formula, space group, case, theory, remark, result
alpha-quartz SiO2, P3221, "P on Si's site next to P on Si's site, charge +1, spin 1/2, about C1 symmetry", r²SCAN on HSE06 geometries, this charge is never the stable one, combined contribution of all oxygen atoms to the net spin magnetisation 0.44 electrons; combined contribution of all phosphorus atoms to the net spin magnetisation 0.55 electrons; combined contribution of all silicon atoms to the net spin magnetisation 0.01 electrons
cubic Y2O3, Ia-3, "vacancy of O, charge +1, spin 1/2, about C1 symmetry", HSE06, -, combined contribution of all oxygen atoms to the net spin magnetisation 0.26 electrons; combined contribution of all yttrium atoms to the net spin magnetisation 0.74 electrons